Task: estimate the PBEsol+U result for Rb3MnO4 [I-42m] (at 1 GPa).
Answer: magnetic moment per atom 0.25 μB per atom

Q: What does AM05 give for GaNi6Mg [#123] (at the lattice parameters of MgPt6Ga)?
A: The magnetic moment per atom is 0.27 μB per atom.

Task: estimate the GGA-PBEsol result for Al2CoIr2FeZr2 [#115] (at the lattice parameters of Ti2FeIr2CoAl2).
Answer: magnetic moment per atom 0.09 μB per atom

Task: estimate the HISS result for Sb2CrO2S3 [#139] (↑↓↑↓ spin stacking of (001) planes).
Answer: magnetic moment per atom 0.00 μB per atom

Task: estimate the mTASK result for Pt2MoSe6 [#12].
Answer: magnetic moment per atom 0.24 μB per atom

Q: What does GGA-PBEsol give for NbVO4 [#35] (up-up-down magnetic order)?
A: The magnetic moment per atom is 0.10 μB per atom.

Task: estimate the PBEsol+SOC result for InMn2N [#194] (remark: not the ground state).
Answer: magnetic moment per atom 0.82 μB per atom

Q: What does LAK give for CrOF2 [#123] (remark: not the ground state)?
A: The magnetic moment per atom is 0.50 μB per atom.

Q: What does GGA-PBEsol give for Pt14CrV [#44]?
A: The magnetic moment per atom is 0.20 μB per atom.

Task: estimate the GGA-PBEsol result for CuUCsSe3 [#63] (+1.5% equibiaxial strain in (100)).
Answer: magnetic moment per atom 0.33 μB per atom

Q: What does GGA-PBEsol give for CoFe7 [#47] (at the lattice parameters of Fe7Pt)?
A: The magnetic moment per atom is 2.33 μB per atom.

Q: What does r²SCAN+SOC give for Ag3V [#221]?
A: The magnetic moment per atom is 0.94 μB per atom.

Q: What does HSE give for Al3CuCo3 [#160] (under uniaxial strain of +3% in the [0001] direction, other dimensions fixed)?
A: The magnetic moment per atom is 0.74 μB per atom.

Task: estimate the optB88-vdW+U result for C14H24CoN2O15As4 [C2/c] (on the lattice of C14H24CoN2O15P4).
Answer: magnetic moment per atom 0.05 μB per atom

Q: What does GGA-PBEsol give for Ag3Co4Ru [#47]?
A: The magnetic moment per atom is 1.01 μB per atom.

Q: What does LDA give for VW3S7Te [P3m1]?
A: The magnetic moment per atom is 0.04 μB per atom.

Task: estimate the revPBE0 result for NiLaO6Br [#149] (magnetic moments in a 120° spiral).
Answer: magnetic moment per atom 0.00 μB per atom

Q: What does mTASK give for Ir3Co5 [Pmm2]?
A: The magnetic moment per atom is 1.49 μB per atom.

Task: estimate the HSE03 result for Ni2Co3 [#123] (+1.5% equibiaxial strain in (110)).
Answer: magnetic moment per atom 1.42 μB per atom
When unstrained Co0.6Ni0.4 (alloy, Fm-3m) is measured, the saturation moment per atom is 1.33 μB.

Q: What does r²SCAN give for Mn2S3 [#167] (P = 3 GPa)?
A: The magnetic moment per atom is 0.00 μB per atom.

Task: estimate the LDA result for CoPd3 [#194].
Answer: magnetic moment per atom 0.78 μB per atom
Measurements on CoPd3 (phase not stated) find a saturation moment per atom of 0.85 μB (extrapolated to 0 K and infinite field, magnetic induction).

Task: estimate the AM05 result for AuNi2CrN [#123] (remark: not the ground state).
Answer: magnetic moment per atom 0.51 μB per atom

Q: What does GGA-PBEsol give for MnFePtNi [Pmmm] (at 4.5 GPa)?
A: The magnetic moment per atom is 0.00 μB per atom.

Q: What does optB86b-vdW+SOC give for AgCo [#166]?
A: The magnetic moment per atom is 0.83 μB per atom.

Q: What does r²SCAN give for Pd3RuGe2Si2 [#99] (+1.5% equibiaxial strain in (001))?
A: The magnetic moment per atom is 0.07 μB per atom.

Task: estimate the HISS result for Cu3V [#194] (remark: not the ground state).
Answer: magnetic moment per atom 0.73 μB per atom

Task: estimate the r²SCAN result for IrNiCo8 [#156].
Answer: magnetic moment per atom 1.53 μB per atom

Q: What does HSE give for AlTiSe3 [#62]?
A: The magnetic moment per atom is 0.20 μB per atom.

Q: What does GGA-PBEsol give for CrKF6 [#148] (moments aligned in the same direction)?
A: The magnetic moment per atom is 0.12 μB per atom.

Task: estimate the r²SCAN result for Mn6GaGe [P4/mmm] (-1% biaxial strain in the (100) plane).
Answer: magnetic moment per atom 0.42 μB per atom

Task: estimate the GGA-PBEsol result for GaCr3N [#63] (at the lattice parameters of Ti3GaN) (remark: doubtful).
Answer: magnetic moment per atom 0.31 μB per atom

Q: What does r²SCAN give for V5S8 [#12]?
A: The magnetic moment per atom is 0.69 μB per atom.